Calculated properties

Task: estimate the r2SCAN+rVV10 shifted to the HSE06 gap result for MgGdRbTe3 [Cmcm, orthorhombic].
Answer: theoretical E_onset − Eg 0.25 eV, direct-transition absorption onset at α = 10 × 10⁴ cm⁻¹ 2.86 eV, direct absorption coefficient at 589 nm 0.00 per μm and ideal solar cell efficiency η (thickness L = 0.5 μm, direct absorption) 9.5 %

Task: estimate the r2SCAN+rVV10 shifted to the HSE06 gap result for RhBa6P2Br3 [C2/m, monoclinic].
Answer: theoretical E_onset − Eg 0.06 eV, direct-transition absorption onset at α = 10 × 10⁴ cm⁻¹ 2.30 eV, direct absorption coefficient at 589 nm 3.4 per μm and ideal solar cell efficiency η (thickness L = 0.5 μm, direct absorption) 21.1 %

Task: estimate the r2SCAN shifted to the HSE06 gap result for Np3HgK2O12 [C2/m, monoclinic].
Answer: theoretical E_onset − Eg 0.80 eV, direct-transition absorption onset at α = 10 × 10⁴ cm⁻¹ 3.76 eV, direct absorption coefficient at 589 nm 0.00 per μm and ideal solar cell efficiency η (thickness L = 0.5 μm, direct absorption) 2.5 %

Q: What does r2SCAN shifted to the HSE06 gap give for Ga4CdAs4Se [R3m, rhombohedral]?
A: The theoretical E_onset − Eg is 0.11 eV, the direct-transition absorption onset at α = 10 × 10⁴ cm⁻¹ is 2.46 eV, the direct absorption coefficient at 589 nm is 6.1 per μm and the ideal solar cell efficiency η (thickness L = 0.5 μm, direct absorption) is 29.4 %.

Q: What does r2SCAN shifted to the HSE06 gap give for Ca3SiP4 [Pnma, orthorhombic]?
A: The theoretical E_onset − Eg is 0.18 eV, the direct-transition absorption onset at α = 10 × 10⁴ cm⁻¹ is 2.26 eV, the direct absorption coefficient at 589 nm is 1.2 per μm and the ideal solar cell efficiency η (thickness L = 0.5 μm, direct absorption) is 18.7 %.

Task: estimate the r2SCAN+rVV10 shifted to the HSE06 gap result for C15H14N3O2Pd [P-1, triclinic].
Answer: theoretical E_onset − Eg 0.06 eV, direct-transition absorption onset at α = 10 × 10⁴ cm⁻¹ 2.77 eV, direct absorption coefficient at 589 nm 0.00 per μm and ideal solar cell efficiency η (thickness L = 0.5 μm, direct absorption) 9.4 %

Task: estimate the r2SCAN shifted to the HSE06 gap result for TiMnRbS3 [P-1, triclinic].
Answer: theoretical E_onset − Eg 0.16 eV, direct-transition absorption onset at α = 10 × 10⁴ cm⁻¹ 1.94 eV, direct absorption coefficient at 589 nm 8.0 per μm and ideal solar cell efficiency η (thickness L = 0.5 μm, direct absorption) 23.0 %

Q: What does r2SCAN+rVV10 shifted to the HSE06 gap give for CdK2Rb2Sb2 [R-3m, rhombohedral]?
A: The theoretical E_onset − Eg is 0.58 eV, the direct-transition absorption onset at α = 10 × 10⁴ cm⁻¹ is 2.36 eV and the ideal solar cell efficiency η (thickness L = 0.5 μm, direct absorption) is 17.4 %.

Task: estimate the r2SCAN+rVV10 shifted to the HSE06 gap result for Bi2Te2S [P21/m].
Answer: theoretical E_onset − Eg 0.36 eV, direct-transition absorption onset at α = 10 × 10⁴ cm⁻¹ 1.12 eV, direct absorption coefficient at 589 nm 51 per μm and ideal solar cell efficiency η (thickness L = 0.5 μm, direct absorption) 15.3 %

Task: estimate the r2SCAN+rVV10 shifted to the HSE06 gap result for CsRbTcI6 [P312].
Answer: theoretical E_onset − Eg 0.04 eV, direct-transition absorption onset at α = 10 × 10⁴ cm⁻¹ 2.28 eV, direct absorption coefficient at 589 nm 0.00 per μm and ideal solar cell efficiency η (thickness L = 0.5 μm, direct absorption) 17.9 %

Task: estimate the r2SCAN shifted to the HSE06 gap result for GdCaLiS3 [C2/m, monoclinic].
Answer: theoretical E_onset − Eg 0.49 eV, direct-transition absorption onset at α = 10 × 10⁴ cm⁻¹ 3.57 eV, direct absorption coefficient at 589 nm 0.00 per μm and ideal solar cell efficiency η (thickness L = 0.5 μm, direct absorption) 5.0 %

Task: estimate the r2SCAN+rVV10 shifted to the HSE06 gap result for MgCdZn2Se4 [I-42m].
Answer: theoretical E_onset − Eg 0.04 eV, direct-transition absorption onset at α = 10 × 10⁴ cm⁻¹ 3.68 eV, direct absorption coefficient at 589 nm 0.00 per μm and ideal solar cell efficiency η (thickness L = 0.5 μm, direct absorption) 12.7 %

Task: estimate the r2SCAN+rVV10 shifted to the HSE06 gap result for BaCa2MnSe4 [Cmcm].
Answer: theoretical E_onset − Eg 0.67 eV, direct-transition absorption onset at α = 10 × 10⁴ cm⁻¹ 3.61 eV, direct absorption coefficient at 589 nm 0.00 per μm and ideal solar cell efficiency η (thickness L = 0.5 μm, direct absorption) 2.6 %

Task: estimate the r2SCAN+rVV10 shifted to the HSE06 gap result for Hf2TeS6 [C2/m, monoclinic].
Answer: theoretical E_onset − Eg 0.48 eV, direct-transition absorption onset at α = 10 × 10⁴ cm⁻¹ 2.44 eV, direct absorption coefficient at 589 nm 0.46 per μm and ideal solar cell efficiency η (thickness L = 0.5 μm, direct absorption) 14.9 %

Q: What does r2SCAN shifted to the HSE06 gap give for IrRhSrP2 [P3_221, trigonal]?
A: The theoretical E_onset − Eg is 0.02 eV, the direct-transition absorption onset at α = 10 × 10⁴ cm⁻¹ is 0.82 eV, the direct absorption coefficient at 589 nm is 67 per μm and the ideal solar cell efficiency η (thickness L = 0.5 μm, direct absorption) is 19.5 %.

Task: estimate the r2SCAN+rVV10 shifted to the HSE06 gap result for Bi3SbSe3 [P2_1/m, monoclinic].
Answer: theoretical E_onset − Eg 0.18 eV, direct-transition absorption onset at α = 10 × 10⁴ cm⁻¹ 1.00 eV, direct absorption coefficient at 589 nm 93 per μm and ideal solar cell efficiency η (thickness L = 0.5 μm, direct absorption) 20.2 %